First-principles data

4H-SiC, titanium interstitial (Ti_i), 4H polytype, charge +2, spin 1, about C3v symmetry, nucleus: C with 4 Si at 1.87 to 2.05 Å and 1 Ti at 2.09 Å, 2.09 Å from the atom with the most spin, mean of 3 alike | r2SCAN on HSE06 geometries | ∫(ρ↑ − ρ↓) dV over the atom's Voronoi cell 0.096 electrons
Si, zinc–zinc defect pair (Zn_Si–Zn_Si), charge +1, spin 1/2, about C2h symmetry, nucleus: Si with 4 Si at 2.35 to 2.36 Å, 3.82 Å from the atom with the most spin, mean of 2 alike | PBEsol on HSE06 geometries (remark: probably depends on the cell's size; sensitive to the k-mesh) | ∫(ρ↑ − ρ↓) dV over the atom's Voronoi cell 0.013 electrons